Calculated properties

MACE-MPA-0 (machine-learned potential) run on La2Rh2SiGeN2 (Imma) finished: mean atomic volume = 17.0 A^3/atom